DFT results

LDA on r2SCAN+rVV10 geometries predicts that a free-standing rutile (P42/mnm) TiO2(110) slab with 6 cation layers (bare 2×1 supercell of 38 Å² with 2 Al substituting for Ti and 1 O vacancy, dopants in cation layer 2 from the surface) (remark: not checked against measurements) has a solution energy (taking up corundum and giving off rutile TiO2) of 0.979 eV per Al and a doping-induced change in the vacuum level difference (dopant-side surface minus opposite surface) of 0.50 eV.
PBEsol on r2SCAN+rVV10 geometries predicts that a free-standing (001) slab of monoclinic (P21/c) ZrO2 with 6 cation layers (2×1 cell, bare, 1 Al_Zr + 1 H_i per 54 Å² cell, dopants in the outermost cation layer) (remark: not checked against measurements; includes a lasting rearrangement of the host) has a dissolution energy of aluminium from α-alumina and H2O, with monoclinic ZrO2 as by-product of -0.654 eV per Al and a doping-induced change in the vacuum level difference (dopant-side surface minus opposite surface) of -0.59 eV.